DFT-PBEsol run on AgCoEu2 (P4/mmm, tetragonal) (remark: doubtful) finished: formation energy = -0.1 eV atom⁻¹
BLYP run on Ti3P-type Nb3Si (P42/n) (remark: doubtful: it includes the strain energy of another functional's geometry) finished: formation energy = -0.3 eV atom⁻¹